Simulation summary

tetragonal In2Te5 (I4/m) / rev-vdW-DF2 / lowest zone-centre optic mode frequency (negative when imaginary) 44.70 cm^-1